Computed values

HfZr3Se8 [No. 215]
functional: r2SCAN
mean electron effective mass: 0.40 m_e

HfSSe, isolated sheet
functional: r2SCAN
mean electron effective mass: 0.38 m_e

RbBSe3 [No. 14], (100) in-plane biaxial strain of -0.8%
functional: PBEsol
mean electron effective mass: 0.88 m_e

TiSn3S8 [No. 166]
functional: PBE
mean electron effective mass: 0.64 m_e

rock-salt SrSe
functional: PBE+D3(BJ)
mean electron effective mass: 0.38 m_e

GaNbC2 [No. 186]
functional: PBEsol
remark: doubtful: the gap is so narrow that the bands may be inverted
mean electron effective mass: 0.48 m_e

Ba2AlNbO6 [Fm-3m]
functional: PBEsol
remark: doubtful
mean electron effective mass: 0.97 m_e

K4AgAuP2 [Cm]
functional: PBE
mean electron effective mass: 0.29 m_e